Computed values

Compound  Space group  Theory  DMC correction to E_coh [eV atom⁻¹]
scandium zirconate (Sc4Zr3O12)  P-1, triclinic  diffusion Monte Carlo on cohesion (with LDA's fixed nodes, against r2SCAN)  0.04
Ba4F6O  P4_2/nmc, tetragonal  diffusion Monte Carlo on cohesion (with LDA's fixed nodes, against r2SCAN)  -0.10
α-lithium aluminate  R-3m, rhombohedral  diffusion Monte Carlo on cohesion (with LDA's fixed nodes, against r2SCAN)  0.00
Al2BeN4Si  Pc, monoclinic  diffusion Monte Carlo on cohesion (with LDA's fixed nodes, against r2SCAN)  -0.05
BeMgSe2  I-42d, tetragonal  diffusion Monte Carlo on cohesion (with LDA's fixed nodes, against r2SCAN)  -0.05
F5SbSr  Pbcm, orthorhombic  diffusion Monte Carlo on cohesion (with LDA's fixed nodes, against r2SCAN+rVV10)  -0.14
Ba2ScSbO6  Fm-3m  diffusion Monte Carlo on cohesion (with LDA's fixed nodes, against r2SCAN+rVV10)  -0.19
NaRbS3Zr  C2/c, monoclinic  diffusion Monte Carlo on cohesion (with LDA's fixed nodes, against r2SCAN+rVV10)  -0.13
Al2Mg3Se6  R3, rhombohedral  diffusion Monte Carlo on cohesion (with LDA's fixed nodes, against r2SCAN+rVV10)  -0.12
Sb2O3  Fd-3m  diffusion Monte Carlo on cohesion (with LDA's fixed nodes, against r2SCAN)  0.00
LiClO4  Pnma  diffusion Monte Carlo on cohesion (with LDA's fixed nodes, against r2SCAN)  -0.18
SbI  C2/m  diffusion Monte Carlo on cohesion (with LDA's fixed nodes, against r2SCAN+rVV10)  -0.19